DFT results

With HSE06 ΔSCF on r2SCAN+rVV10 geometries, we obtain for a surface Zr atom (bonded to 6 O, and to O of the adsorbate; 1.4 Å below the adsorbate-free surface's top heavy atom) beside intact adsorbed MoO2Cl2 on bare, unpassivated (-111) surface of the monoclinic polymorph of ZrO₂ (surface coverage 0.75 nm⁻²) (remark: its lab check passed, but had no case like this; at best metastable, as a reacted form is lower; less sure for a transition metal in a compound) a ΔBE(Zr 3d5/2) vs. the substrate peak of -0.06 eV.